Simulation summary

r2SCAN meta-GGA run on zirconium copper arsenide Zr2CuAs4 in P-4m2, +1.5% equibiaxial strain in (001), other strain components zero (remark: without LO-TO splitting) finished: top zone-centre optical mode = 215 cm-1
PET-MAD-S 1.6 (machine-learned potential) run on magnesium lithium gallium sulfide Mg2LiGaS4 in I-42m (remark: without LO-TO splitting) finished: top zone-centre optical mode = 358 cm-1
HSE06+D3(BJ) run on N2S3O in Cc, 2 GPa (remark: without LO-TO splitting) finished: top zone-centre optical mode = 1123 cm-1
PET-OMat-S (machine-learned potential) run on intermetallic TiIr2Ga in P4/mmm (remark: without LO-TO splitting) finished: top zone-centre optical mode = 287 cm-1
DFT-LDA run on RhNiAl2 in Fm-3m (remark: without LO-TO splitting) finished: top zone-centre optical mode = 342 cm-1
PET-OMat-S (machine-learned potential) run on intermetallic V2Pb in I4/mmm, at the lattice parameters of Ta2Pb (remark: without LO-TO splitting) finished: top zone-centre optical mode = 215 cm-1
DFT (PBEsol) run on MgSn4Se5 in R-3m, -0.5% biaxial strain in the (0001) plane (remark: without LO-TO splitting) finished: top zone-centre optical mode = 229 cm-1
r2SCAN meta-GGA run on InGa3As2Sb2 in R3m, -3% equibiaxial strain in (11-20) (remark: without LO-TO splitting) finished: top zone-centre optical mode = 269 cm-1
HSE06 hybrid DFT run on chalcopyrite zinc tin phosphide in I-42d, +1.6% [001] uniaxial strain, lateral dimensions fixed (remark: without LO-TO splitting) finished: top zone-centre optical mode = 354 cm-1
DFT (PBEsol) run on intermetallic Cr2FeAl in Pmmm, -1.2% equibiaxial strain in (001) (remark: doubtful; without LO-TO splitting) finished: top zone-centre optical mode = 439 cm-1
PET-OMAD-S (machine-learned potential) run on intermetallic Mo3Pb in Pm-3n (remark: without LO-TO splitting) finished: top zone-centre optical mode = 224 cm-1
DFT (PBEsol) run on intermetallic MgSc2Ga in P4/mmm (remark: without LO-TO splitting) finished: top zone-centre optical mode = 305 cm-1